Al5 Nb1 Pt1 Ru5 (I-4m2); hybrid DFT (HSE06) (remark: without LO-TO splitting); highest zone-center phonon frequency 391 cm⁻¹
Cr2 Ta3 W3 (Immm); DFT (PBEsol) (remark: without LO-TO splitting); highest zone-center phonon frequency 308 cm⁻¹
Co2 Ir1 Si5 Ti1 (P3m1); PET-OMat-S (machine-learned potential) (remark: without LO-TO splitting); highest zone-center phonon frequency 343 cm⁻¹
Ge4 S1 Se2 Sn1 Te2 (C2/m); SevenNet-0 (machine-learned potential) (remark: without LO-TO splitting); highest zone-center phonon frequency 153 cm⁻¹
CrIr7 (Fm-3m); DFT (LDA) (remark: without LO-TO splitting); highest zone-center phonon frequency 217 cm⁻¹
C10H10I4N2Pt (C2/m); r²SCAN+D3(BJ) (remark: without LO-TO splitting); highest zone-center phonon frequency 3251 cm⁻¹
SrTa7O9 (P4/mmm); MACE-MPA-0 (machine-learned potential) (remark: without LO-TO splitting); highest zone-center phonon frequency 510 cm⁻¹
Hf1 Mo2 N2 V1 (Amm2); DFT (PBEsol) (remark: without LO-TO splitting); highest zone-center phonon frequency 704 cm⁻¹
Cu3 Fe6 Ni2 Pd1 (P4/mmm); SevenNet-0 (machine-learned potential) (remark: without LO-TO splitting); highest zone-center phonon frequency 320 cm⁻¹
Br1 Ca2 Cr1 O3 (P4/nmm); rVV10 (remark: not the ground state; without LO-TO splitting); highest zone-center phonon frequency 690 cm⁻¹
C6H15Cl3CuN2O (Pna2_1), pressurized to 0.5 GPa; r²SCAN+D3(BJ) (remark: without LO-TO splitting); highest zone-center phonon frequency 3410 cm⁻¹
Co1 Fe4 Ni3 (P4/mmm); EAM (force field) (remark: without LO-TO splitting); highest zone-center phonon frequency 297 cm⁻¹